crystal  case  functional  remark  result
ionizing collision of an electron with a free SbOBr2 molecule producing SbBr2 + O⁺ + 2e  -  B2GP-PLYP-D3(BJ)//ωB97X-D3(BJ)  not checked against measurements  thermodynamic threshold energy at 0 K 16.44 eV
the reaction C2H6* → 2 CH3* on Si-terminated ZrSi2(021) (axes c < a < b)  -  r²SCAN+rVV10//rev-vdW-DF2  not checked against measurements  energy of reaction with all species adsorbed separately -1.49 eV
gas-phase dissociative electron attachment e⁻ + Sn(acac) → Sn⁻ + acac  acac: acetylacetonato  ωB97M-V//ωB97X-D3(BJ)  not checked against measurements  thermodynamic threshold energy at 0 K 2.43 eV
hydrogenated amorphous silicon carbonitride (SiCN:H) with 21% H (modelled as Si46N32C26H28)  reaction Si-C + H2O → Si-OH + H-C of one molecule with one Si-C bond, at one 1.9 Å bond picked as typical, with the attacked Si bonded to 2 N and 2 C, and the leaving C to 2 H and 2 Si at angles of 107°, 110° and 112° to the bond  r²SCAN+rVV10  this method missed its lab check on reaction energies; the glass is a bond-switching model; this glass's gap and easiest reactions may be those of defects  Gibbs free energy of reaction at 25 °C with each gas at 1 bar -0.02 eV; Gibbs free energy of reaction at 400 °C with each gas at 1 bar 0.64 eV; Gibbs free energy of reaction at 900 °C with each gas at 1 bar 1.49 eV
amorphous HfO2 surface bearing 6.7 OH groups per nm²  tricarbonyl(trimethylenemethane)ruthenium adsorbed on a full inhibitor layer of 3-hexyne (bound by hexyne + H* → C6H11*; 2.5 per nm²), 1.19 nm² cell  HSE06-D3(BJ)//r²SCAN+rVV10  not checked against measurements; one patch of a glass that a learned potential made  energy of molecular adsorption, with negative values meaning bound -0.60 eV
the gas-phase reaction Al(CH3CH(CH3)O)Cl2 → AlCl2 + CH3CH(CH3)O  -  ωB97M-V//PBE0-D3(BJ)  not checked against measurements  molar enthalpy of reaction at 298 K 478.5 kJ/mol
gas-phase ion-pair dissociation e⁻ + CoCl(CO)2 → Co(CO)2⁺ + Cl⁻ + e⁻  -  r²SCAN-D4//ωB97X-D3(BJ)  not checked against measurements  thermodynamic threshold energy at 0 K 7.66 eV
otherwise H-covered Si(001)-2×1 with unrebonded SB steps  reaction SiH3CH3(g) → SiH2CH3* + H* (dissociative adsorption) at two neighbouring atoms of a step's edge (bare Si and bare Si), 4.73 nm² cell  rev-vdW-DF2//r²SCAN+rVV10  not checked against measurements  energy of adsorption before reaction, with negative values for bound states -0.47 eV; reaction energy relative to the separated reactants -2.38 eV